Computed values

[rev-vdW-DF2] Ga2TeSe [P-6m2]: volume per atom = 27.9 A^3/atom
[MS0] Cu3PO4 [P-43m]: volume per atom = 11.2 A^3/atom